Computed values

crystal, symmetry, system, functional, remark, result
*CH3NCH2O → *CH3NCH2 + *O over Cu(111), -, -, harmonic transition-state theory on optB88-vdW//rev-vdW-DF2, the same calculation in rev-vdW-DF2 missed its lab check on barriers, "log10 of the forward rate constant in s⁻¹ (200 °C) 7.5; log10 of the forward rate constant in s⁻¹ (300 °C) 8.6; log10 of the forward rate constant in s⁻¹ (400 °C) 9.3; log10 of the backward rate constant in s⁻¹ (300 °C, per site at unit coverages) 8.5"
"surface reaction CH3N(CH3)CHC(CH3)O(a) → CH3N(CH)CH3(a) + CH3CO(a) over Ni-terminated Ni2Si(100) (δ phase, axes b < a < c)", -, -, harmonic transition-state theory on optB88-vdW//rev-vdW-DF2, the same calculation in rev-vdW-DF2 missed its lab check on barriers, "log10 of the forward rate constant in s⁻¹ (200 °C) 1.0; log10 of the forward rate constant in s⁻¹ (300 °C) 3.4; log10 of the forward rate constant in s⁻¹ (400 °C) 5.2; log10 of the backward rate constant in s⁻¹ (300 °C, per site at unit coverages) 4.9"
ZnTe, "F-43m, cubic", "intrinsic stacking fault on (111), p = 10×10²⁰ cm⁻³", PBEsol on r²SCAN geometries, not checked against measurements, fault energy 22.0 mJ/m²
ordered Ga0.125Al0.875N, "Cm, monoclinic", "tantalum interstitial (Ta_i), chemically ordered alloy", HSE06, a lower state may be missing; a charge may not be stable; this method missed its lab check on levels, emission width at 300 K (hole capture at charge +2) 0.56 eV
pristine surface of amorphous Al2O3, -, "Al atom (in C2H6Al; bonded to 2 C, and to 2 O of the surface) of reacted AlMe2Cl (split into C2H6Al (on Al and O) and Cl (on Al)), adsorbate coverage of 0.90 per nm²", PBEsol ΔSCF on r²SCAN+rVV10 geometries, "its lab check passed, but had no case like this; one small patch, and a learned potential made the glass; other products may be lower", core-level Al 2p3/2 binding-energy shift (relative to the substrate's own line) 0.08 eV
"strained Si(001)-2x1:H (−3.0% in-plane, negative for compression)", -, "neutral C atom on Si's site, 2.22 nm² surface cell", r²SCAN+rVV10, -, mean length of the C atom's bonds to the host (in the sixth atomic layer) 1.98 Å; mean length of the C atom's bonds to the host (in the ninth atomic layer) 1.98 Å
monoclinic HfO2, "P2_1/c, monoclinic", "complex of a fluorine-on-oxygen substitution and the oxygen vacancy (F_O–V_O), charge -2, spin 1/2, on the O site with 4 Hf at a mean 2.20 Å and the O site with 3 Hf at a mean 2.08 Å, about C1 symmetry, nucleus: F with 3 Hf at 2.11 to 2.25 Å, part of the defect, 3.77 Å from the atom with the most spin", PBEsol on HSE06 geometries, -, net spin on the atom (in its Voronoi cell) 0.001 electrons
reaction Ru(acac)3* → Ru(acac)2* + acac* on Ru(0001) precovered with 0.6 acac per nm², -, "1.59 nm² cell, acac: acetylacetonate", optB88-vdW//rev-vdW-DF2, "the same calculation in rev-vdW-DF2 missed its lab check on clean surfaces' barriers; the barrier may be too high, as the path starts above the reactants' lowest state; any barrier to entering the layer is left out; DFT didn't follow the whole path", energy of the transition state relative to the gas-phase reactant -2.26 eV
MoOCl4 adsorbed on Si-terminated Mo5Si3(110), -, -, rev-vdW-DF2, -, shortest bond from adsorbate Mo to surface Si 2.60 Å; shortest bond from adsorbate Mo to surface Mo 3.18 Å; shortest bond from adsorbate Cl to surface Mo 2.46 Å; shortest bond from adsorbate Cl to surface Si 2.25 Å; shortest bond from adsorbate O to surface Si 1.65 Å; longest Mo-Cl bond length within the adsorbate 2.65 Å
the reaction CH3C(CH2)NC(CH3)N* → CH3C(CH)NC(CH3)N* + H* on Al/Ni-terminated NiAl(110), -, -, rev-vdW-DF2, this method missed its lab check, activation barrier from the adsorbed reactant 0.68 eV
amorphous InGaZnO4, -, "O atom (bonded to 1 In and 3 Zn; to 2 In and 1 Zn without the defect; 3.42 Å from the defect) at interstitial H (charge -1; as a hydroxyl; nearest metals Ga at 2.5 Å, Zn at 2.7 Å, In at 3.0 Å, In at 3.2 Å and Zn at 3.6 Å)", r2SCAN, "such values missed their lab check; a learned potential made the glass; metals trap two of the electrons, and in HSE06 such forms are almost never as stable as charge +1; includes a lasting rearrangement of the glass", quadrupole coupling C_Q of ¹⁷O -1.87 MHz; field-gradient asymmetry η 0.72
TiSi2, "Fddd, orthorhombic", "free-standing 1.07 nm thick (001) film, 5-atomic-layer slab, axes chosen so that a < b < c", r2SCAN, "magnetic here, unlike the bulk, perhaps spuriously; functionals differ widely on its moments", density of states at the Fermi level 0.389 states/(eV atom)
a free-standing (111) film of 5 cation layers cut from non-polar orthorhombic (Pbcn) ZrO2, -, "indexed on a 5.0 × 5.6 × 5.2 Å cell, with 4 H2O taken up on each face per 48 Å² cell", one-shot HSE06 on r²SCAN+rVV10 orbitals and geometries, this method missed its lab check; the Pbcn crystal isn't quite a minimum; some molecules are loosely bound and turn easily; sensitive to the arrangement of H; the k-mesh can miss a band edge, "ionisation energy (from the bulk band edge, mean of both faces) 7.94 eV"
"O_Co in CoSi2(111) (Si-terminated, site depth 3.8 Å)", -, O shifts off the site during geometry optimization, r²SCAN+rVV10 on rescaled rev-vdW-DF2 geometries, the same calculation in rev-vdW-DF2 missed its lab check on pure metals; the thin clean slab is slightly more stable with its upper planes slid, "substitution energy (O taken from gaseous H2O minus H2, Co returned to ferromagnetic solid Co) 1.95 eV"
"the aqueous conversion of [Ta(CH4N2O)(OH)5] (octahedral, singlet, ligand bound by 1 carbonyl O) to [TaO(CH4N2O)(OH)3] (trigonal bipyramidal, singlet, ligand bound by 1 carbonyl O)", -, "balanced by liquid water; ligand, in any protonation state: urea", PBE0-D3(BJ)/SMD//B3LYP-D4 with no outer waters, not checked against measurements, standard Gibbs energy change at 25 °C 3.2 kJ/mol
non-crystalline Si3N4 with 4.3 surface NH2 and 4.3 surface NH per square nanometer, -, "reaction Ru(chd)(CO)3 → Ru(chd)(CO)2* + CO (Ru(chd)(CO)3 = tricarbonyl(1,3-cyclohexadiene)ruthenium) at a full inhibitor layer of acetylacetone (enol) (bound by Hacac + NH2* → C5H7O2* + NH3; 3.4 per nm²), A = 1.16 nm², P = 10 Pa", transition-state theory on optB88-vdW//r²SCAN+rVV10, "not checked against measurements; from a constrained structure, not a true saddle; its edge-sharing tetrahedra may be unusually reactive; one patch of a glass that a learned potential made; the slab has a lower form; with estimated vibrations", log10 of the rate constant of the reaction from the adsorbed state in s⁻¹ (250 °C) -40.5
bare Si(100) in the p(2×2) buckled-dimer reconstruction, -, "Cl atom (bonded to Ta, and to Si of the surface; one of 2 alike) of intact adsorbed TaCl5, adsorbate coverage of 0.85 per nm²", PBEsol ΔSCF on r²SCAN+rVV10 geometries, "not checked against measurements; partly dissociated, with a bond stretched by over 18%; at best metastable, as a reacted form is lower", "core-level Cl 2p3/2 binding-energy shift (relative to Cl bonded to Ta in gaseous TaCl5, 2.27 Å from its heavy neighbour) -1.87 eV"
amorphous SiO2 surface at a coverage of 4.1 OH per nm², -, "F atom (bonded to B; one of 2 alike) of intact adsorbed BF3, adsorbate coverage of 0.69 per nm²", r²SCAN+rVV10, "one small patch, and a learned potential made the glass; the surface is metastable, as it has a lower form; at best metastable, as a reacted form is lower", bond length F-B 1.35 Å; height above the adsorbate-free surface's top heavy atom 1.6 Å
Ni/Si-terminated NiSi(010) with one Ni atom 5.0 Å below the surface replaced by C, -, "b < a < c setting, C relaxes off-site", r²SCAN+rVV10 on rescaled rev-vdW-DF2 geometries, the same calculation in rev-vdW-DF2 missed its lab check on pure metals, "substitution energy (C taken from gaseous CH4 minus 2 H2, Ni returned to ferromagnetic solid Ni) 4.72 eV"
clean TiN(100), -, "reaction [C4H7O]* + Ru(chd)(CO)3 → [C4H7O]Ru(chd)(CO)2* + CO (Ru(chd)(CO)3 = tricarbonyl(1,3-cyclohexadiene)ruthenium) at a full inhibitor layer of butanal (bound by butanal → C4H7O* + ½ H2; 5.6 per nm²), A = 1.78 nm², P = 10 Pa", transition-state theory on optB88-vdW//r²SCAN+rVV10, "not checked against measurements; from a constrained structure, not a true saddle; its electronic state is in doubt; the final products' energy is unknown; with estimated vibrations", "log10 of the net rate per site in s⁻¹, ignoring competing reactions (150 °C) -51.2; log10 of the net rate per site in s⁻¹, ignoring competing reactions (250 °C) -41.9; log10 of the net rate per site in s⁻¹, ignoring competing reactions (350 °C) -35.6"
gaseous SiCl3(dmae)⁺, -, "doublet, cation of: trichloro(2-dimethylaminoethoxy)silane", ωB97X-D3(BJ), -, Hirshfeld spin population on the 2-dimethylaminoethoxo ligand 1
cyclo[C(CHCH3)CHCHCHCH] adsorbed on Si-terminated IrSi(011) (axes b < a < c), -, -, optB88-vdW//rev-vdW-DF2, the same calculation in rev-vdW-DF2 missed its lab check, adsorption energy (negative if bound) -2.18 eV; formation energy (against CH4(g) and H2(g)) 6.04 eV
gaseous Rh(EtCp)(CO)2⁺, -, "doublet, cation of: dicarbonyl(ethylcyclopentadienyl)rhodium", ωB97X-D3(BJ), -, Hirshfeld charge on the Rh atom 0.37 e; Hirshfeld charge on the ethylcyclopentadienyl ligand 0.40 e; Hirshfeld charge on each carbonyl ligand 0.12 e; Hirshfeld spin population on the Rh atom 0.52; Hirshfeld spin population on the ethylcyclopentadienyl ligand 0.36; Hirshfeld spin population on each carbonyl ligand 0.06
180° ferroelectric domain wall lying in the (11-20) plane of wurtzite Al0.750Ga0.250N, -, "a-plane (armchair) inversion domain boundary, one random occupation of 240 lattice sites", r²SCAN+rVV10, -, lattice constant a (of a single domain) 3.121 Å; lattice constant c (of a single domain) 5.030 Å
amorphous oxide with a metal composition of In:Ga:Zn = 10:1:1, -, "O atom (bonded to 2 In, 1 Ga and 1 Zn; 3.67 Å from the defect) at interstitial H (charge +1; as a hydroxyl; nearest metals Zn at 2.2 Å, In at 2.6 Å, In at 2.7 Å, In at 2.8 Å and In at 2.9 Å)", HSE06 on r²SCAN geometries, such values missed their lab check; a learned potential made the glass, quadrupole coupling C_Q of ¹⁷O -2.91 MHz
"clean Si(001)-2×1, with its top layer of Sb", -, "reaction Ga (adatom) + Sb (top layer) → Ga (top layer) + Sb (adatom) (incorporation of an adatom), 2.36 nm² supercell", r²SCAN+rVV10, -, "change in the cell's outward dipole (with Ga in the top layer, and the Sb atom that it displaced as an adatom nearby, from the slab with Ga as an adatom) -0.05 e Å"
gas-phase dissociation Zr(NMe2)4⁻ → Zr(NMe2)3 + NMe2⁻, -, -, ωB97M-V//ωB97X-D3(BJ), not checked against measurements; the ion is at best metastable, dissociation energy at 0 K 2.93 eV
Mo(CH2CHCH2)Cp(CO)2 adsorbed on Mo(110), -, -, rev-vdW-DF2, this method missed its lab check, "adsorption energy (negative if bound) -5.17 eV; formation energy (against Mo(s), CH4(g), H2O(g) and H2(g)) 7.32 eV"
"Co adatom on freestanding perfect graphene, biaxially stretched by 6%", -, at its final position after adsorption, r²SCAN+rVV10, -, Bader charge of Co 0.68 e; shortest Co-C distance 2.09 Å
reaction Al(hfac)Cl* → AlCl* + hfac* on Al-terminated θ-CuAl2(001), -, hfac: hexafluoroacetylacetonate, RPBE//rev-vdW-DF2, DFT didn't follow the whole path, activation barrier from the adsorbed reactant 0.95 eV
Ru_4 on clean IrO2(110), -, lowest-energy non-flat-lying structure, r²SCAN+rVV10, the thin slab distorts, shortest Ru-Ru distance within the cluster 2.30 Å; shortest distance to a surface O atom 2.01 Å; net Bader charge on the cluster 1.66 e; net Hirshfeld spin moment on the cluster 5.4 μB; adhesion energy against the free cluster frozen in this shape (positive if bound) 10.41 eV
(111)Si/Si3N4 structure, -, Si atom (bonded to 1 H at 1.47 Å and 3 N at 1.69 to 1.79 Å; 1.7 Å from the defect's centre; 3.6 Å into the amorphous Si3N4 from the interface) at an N dangling bond (backed by three Si) (charge -1; 5.1 Å into the amorphous Si3N4 from the interface) in a stack, r²SCAN ΔSCF on HSE06 geometries, atoms' shifts narrowly missed their lab check; one small model of the interface; the frozen core made Si's shifts 12% too large in test molecules, core-level Si 2p binding-energy shift (relative to the same atom without the defect) -1.08 eV